Computed values

Within MACE-MPA-0 (machine-learned potential), Ta1 V1 W2 (space group P4/mmm) is found to have a lowest optical phonon at the zone centre (negative if imaginary) of 130.1 cm⁻¹.